Computed values

## Ni3Cu3Al2 [R-3m], on the lattice of Ni3Cu3Sn2
PBE results
density of states within about 0.2 eV of the Fermi level: 0.573 states/eV per atom

## Ni4PdCuSn2 [R-3m]
PBEsol results
density of states within about 0.2 eV of the Fermi level: 0.554 states/eV per atom

## BaPd2CS [P4mm]
PBEsol results
density of states within about 0.2 eV of the Fermi level: 0.334 states/eV per atom

## TiTaCN [R3m], on the lattice of TiWCN
PBE results
density of states within about 0.2 eV of the Fermi level: 0.324 states/eV per atom
mean Fermi velocity: 6.852 10⁵ m/s